Simulation summary

compound	symmetry	system	functional	remark	EA [eV]	measured
Ga$_6$P$_5$Sb(010) surface	Cm	17.6 Å film	DFT-LDA	-	4.55	-
CsTl$_2$NbTe$_4$(100) surface	I$\bar{4}$2m	8.2 Å film	r²SCAN	-	3.77	-
Cs3VO2S2	Imm2	(100) surface, 6.5 Å film	GGA-PBEsol	-	1.39	-
Mg3SnSe4	I-42m	(100) surface, 6.1 Å film	r²SCAN+D3(BJ)	-	4.14	-
In$_5$AsSb$_4$(010) surface	Cm	4.6 Å film	GGA-PBEsol	-	3.76	-
KNaZnSe$_2$	-	film with its surfaces parallel to the (001) planes, about 8 Å thick (on the ordered crystal's own axes), with Te for the outermost Se	DFT-LDA	-	3.17	-
Ge$_2$SeTe	Pmc2$_1$	ultrathin sheet, 3 layers	TASK	doubtful: the cells may differ in a second way, such as a distortion that only some of them made, so their differences needn't come from the stated change	3.37	-
NaYSSe(11$\bar{2}$0) surface	R3m	4.0 Å film	r²SCAN	-	2.44	-
K$_2$PbSn$_2$Se$_4$(010) surface	C2/m	4.2 Å film	r²SCAN	-	3.53	-
Sr$_2$ZnGeN(010) surface	P2$_1$/m	3.8 Å film	HISS	-	1.67	-
RbTlAu$_2$I$_4$(001) surface	I222	8.7 Å film	SCAN+rVV10	-	3.16	-
SnSiGe$_2$(110) surface	Imm2	11.8 Å film, hydrogen-capped	HSE	-	3.27	-
LiBa2AgP2	P-6m2	(11-20) surface, 4.4 Å film	WC	-	1.94	-
Cu2O	Pn-3m	(311) surface, 5.1 Å film	r²SCAN+D4	-	4.41	Cu2O (cuprite, Pn-3m): electron affinity = 3.3 eV (approximate)
MgCdSSe(11$\bar{2}$0) surface	P3m1	6.3 Å film	mBEEF	-	3.57	-
PbHg$_4$Se$_5$(100) surface	Imm2	6.6 Å film	HSE	-	4.05	-
La$_2$Se$_3$(0001) surface	R$\bar{3}$c	9.8 Å film	r²SCAN	-	4.38	-
PdSeO$_3$	-	$\mathrm{P_{O}}$ defect (3-fold site) in a sheet, 1 in 18	HSE03	doubtful	4.00	-
Ag2GaBS4	I-4	(100) surface, 11.0 Å film	r²SCAN+rVV10	-	4.46	-
Bi$_2$Sb$_2$S$_3$Te$_3$	P2/m	ultrathin sheet, 3 layers	DFT-LDA	-	4.96	-
TlInF$_3$(100) surface	I4/mmm	8.6 Å film	DFT-LDA	-	3.56	-
K2CdSnS4	I-4	(100) surface, 14.5 Å film	GGA-PBEsol	-	3.99	-
Cd$_2$HgTe$_3$	-	film with its surfaces parallel to the (100) planes, about 14 Å thick ({11-20} on the underlying hexagonal axes)	PBEsol+D3(BJ)-ATM	-	4.14	-
TiO$_2$	-	film with its surfaces parallel to the (001) planes, about 7 Å thick	HSE	-	3.52	-
SrS$_3$(100) surface	Aea2	6.7 Å film	HSE	-	3.06	-
CaRu$_2$O$_6$(11$\bar{2}$0) surface	P$\bar{3}$1m	10.4 Å film	r²SCAN	-	5.08	-
Ba$_2$CaSeO$_6$(110) surface	Fm$\bar{3}$m	11.5 Å film	HSE	-	2.57	-
GaAl4Sb5	I-4m2	(100) surface, 8.7 Å film	SCAN	-	4.11	-
HgZn$_4$S$_2$Te$_3$(11$\bar{2}$0) surface	R3m	4.1 Å film	r²SCAN	-	3.24	-
Rb$_2$AgTaS$_4$(010) surface	Fddd	10.1 Å film	HSE	-	2.84	-
Ga$_2$AlN$_2$P(100) surface	Imm2	8.5 Å film	HSE	-	3.42	-
GeS$_2$(010) surface	Fdd2	20.7 Å film	optPBE-vdW	-	4.73	-